First-principles data

Task: estimate the r2SCAN meta-GGA result for In3PAsSb (space group Cm).
Answer: formation energy -0.3 eV per atom

Task: estimate the GGA-PBE result for Y3ScIn4O12 (space group R3).
Answer: formation energy -2.5 eV per atom

Task: estimate the r²SCAN+D3(BJ) result for 1T-vanadium(IV) telluride.
Answer: formation energy -0.4 eV per atom

Q: What does GGA-PBEsol give for TiRuGe2O8 (space group Imm2)?
A: The formation energy is -1.8 eV per atom.

Task: estimate the GGA-PBE result for GeHf5N8 (space group Pm) (remark: doubtful: it includes the strain energy of another functional's geometry).
Answer: formation energy -1.2 eV per atom

Task: estimate the DFT-LDA result for a sheet of Sb2Te2S.
Answer: formation energy -0.1 eV per atom

Q: What does DFT-LDA give for Si7Ge (space group P-43m)?
A: The formation energy is 0.0 eV per atom.

Task: estimate the WC result for Mg2Zn (space group C2/c) (remark: doubtful: it includes the strain energy of another functional's geometry).
Answer: formation energy 0.0 eV per atom